Computed values

At the r²SCAN level, WNaKO<sub>2</sub>F<sub>4</sub> (P4/nmm) shows a NN W–O separation of 1.76 Å, a NN W–F separation of 1.93 Å, a NN Na–O separation of 2.25 Å and a NN K–F separation of 2.88 Å.

At the r²SCAN level, ZrBa<sub>2</sub>H<sub>8</sub> (Pnma) shows a NN Zr–H separation of 1.99 Å and a NN Ba–H separation of 2.65 Å.

According to r2SCAN+rVV10, CuY<sub>4</sub>Te<sub>2</sub>Se (P2/m) has a NN Y–Cu separation of 2.81 Å, a NN Y–Se separation of 2.89 Å and a NN Y–Te separation of 3.06 Å.

According to r2SCAN+U, SnFeTl<sub>2</sub>F<sub>6</sub> (Pmmn) has a NN Fe–F separation of 2.01 Å, a NN Sn–F separation of 2.09 Å and a NN Tl–F separation of 2.61 Å.

At the r²SCAN level, ZrGaS (P4/nmm) shows a shortest Ga–Ga distance of 2.54 Å and a NN Zr–S separation of 2.66 Å.

At the r²SCAN level, Pd<sub>7</sub>La<sub>3</sub>B<sub>2</sub> (R-3m) shows a NN Pd–B separation of 2.17 Å, a shortest Pd–Pd distance of 2.79 Å and a NN La–Pd separation of 3.17 Å.

According to r²SCAN, YScGa6 (P4/mmm) has a shortest Ga–Ga distance of 2.88 Å, a NN Sc–Ga separation of 2.88 Å and a NN Y–Ga separation of 2.95 Å.

At the r²SCAN level, SnSc<sub>4</sub> (Imma) shows a shortest Sc–Sc distance of 2.93 Å and a NN Sc–Sn separation of 3.09 Å.

According to r²SCAN, Pd<sub>6</sub>Ba<sub>2</sub>GeAs (R-3m) has a NN Pd–As separation of 2.45 Å, a NN Pd–Ge separation of 2.48 Å and a NN Ba–Pd separation of 3.28 Å.

At the r2SCAN+rVV10 level, Cs5AgO2Te (P4/mmm) shows a NN Ag–O separation of 2.01 Å, a NN Cs–O separation of 2.91 Å and a NN Cs–Te separation of 3.94 Å.

According to r2SCAN+rVV10, Bi<sub>3</sub>Sc<sub>4</sub>Sb (P2/c) has a NN Sc–Sb separation of 2.95 Å and a NN Sc–Bi separation of 2.97 Å.

At the r2SCAN+rVV10 level, Y<sub>2</sub>AsTe (P6<sub>3</sub>/mmc) shows a NN Y–As separation of 2.85 Å and a NN Y–Te separation of 3.14 Å.

At the r2SCAN+rVV10 level, SrPtSb-type PtBaAs shows a NN Pt–As separation of 2.49 Å and a NN Ba–Pt separation of 3.45 Å.

At the r²SCAN level, Zn<sub>5</sub>Ag<sub>5</sub>La<sub>2</sub> (Pmmm) shows a shortest Zn–Zn distance of 2.63 Å, a NN Ag–Zn separation of 2.68 Å and a NN La–Zn separation of 3.20 Å.

According to r²SCAN, AlAgLa<sub>2</sub> (P4/mmm) has a NN La–Al separation of 3.29 Å and a NN La–Ag separation of 3.32 Å.

According to r2SCAN+U, NpTl<sub>2</sub>I<sub>2</sub>Cl<sub>4</sub> (I4/mmm) has a NN Np–Cl separation of 2.57 Å, a NN Np–I separation of 3.05 Å and a NN Tl–I separation of 3.68 Å.

According to r2SCAN+rVV10, PtTa<sub>2</sub>Se<sub>4</sub>S<sub>2</sub> (C2/m) has a NN Pt–S separation of 2.33 Å, a NN Pt–Se separation of 2.46 Å, a NN Ta–S separation of 2.48 Å and a NN Ta–Se separation of 2.61 Å.

According to r²SCAN, Fe<sub>10</sub>Si (C2/m) has a shortest Fe–Fe distance of 2.44 Å and a NN Fe–Si separation of 2.47 Å.

At the r²SCAN level, SnNbLa (P4/nmm) shows a NN Nb–Sn separation of 2.92 Å and a NN La–Sn separation of 3.22 Å.

According to r²SCAN, AgH<sub>2</sub>F<sub>3</sub> (C2/c) has a NN H–F separation of 1.02 Å and a NN Ag–F separation of 2.43 Å.

At the r²SCAN level, Ni<sub>3</sub>FeLa<sub>2</sub>As<sub>4</sub> (P-4m2) shows a NN Ni–As separation of 2.38 Å, a NN Fe–As separation of 2.47 Å and a NN La–As separation of 3.17 Å.

According to r2SCAN+rVV10, C<sub>9</sub>H<sub>10</sub>N<sub>2</sub> (P2<sub>1</sub>) has a NN H–N separation of 1.02 Å, a NN C–H separation of 1.08 Å and a NN C–N separation of 1.37 Å.

According to r²SCAN, Pd<sub>5</sub>BaGe<sub>2</sub> (Immm) has a NN Pd–Ge separation of 2.43 Å and a NN Ba–Ge separation of 3.37 Å.

According to r²SCAN, Cu<sub>3</sub>Al<sub>2</sub>Se<sub>6</sub>O<sub>18</sub> (P2<sub>1</sub>/c) has a NN Se–O separation of 1.69 Å, a NN Al–O separation of 1.85 Å and a NN Cu–O separation of 1.93 Å.

At the r²SCAN level, Pt<sub>7</sub>Pd (Fm-3m) shows a NN Pd–Pt separation of 2.78 Å and a shortest Pt–Pt distance of 2.78 Å.

At the r²SCAN level, ZrNi<sub>2</sub>Rb<sub>2</sub>Se<sub>4</sub> (P-1) shows a NN Ni–Se separation of 2.38 Å, a NN Zr–Se separation of 2.71 Å and a NN Rb–Se separation of 3.34 Å.

According to r²SCAN, Cu<sub>2</sub>BaSe<sub>2</sub> (P-3m1) has a NN Cu–Se separation of 2.51 Å and a NN Ba–Se separation of 3.22 Å.

At the r²SCAN level, In<sub>5</sub>Rh<sub>2</sub>Y<sub>4</sub> (P2/m) shows a NN Y–Rh separation of 2.76 Å, a NN Rh–In separation of 2.87 Å and a shortest In–In distance of 2.98 Å.

According to r2SCAN+U, TlNiCo3O8 (C2/m) has a NN Co–O separation of 1.85 Å, a NN Ni–O separation of 1.90 Å and a NN Tl–O separation of 2.14 Å.

According to r²SCAN, Al<sub>6</sub>Sr<sub>5</sub> (P-6m2) has a shortest Al–Al distance of 2.71 Å and a NN Sr–Al separation of 3.32 Å.

At the r2SCAN+rVV10 level, SmCe<sub>3</sub>Rb<sub>4</sub>S<sub>8</sub> (R-3m) shows a NN Sm–S separation of 2.84 Å, a NN Ce–S separation of 2.87 Å and a NN Rb–S separation of 3.33 Å.

According to r²SCAN, Sn<sub>4</sub>Pt<sub>2</sub>Pd (R-3m) has a NN Pt–Sn separation of 2.66 Å, a NN Pd–Pt separation of 2.74 Å and a NN Pd–Sn separation of 2.81 Å.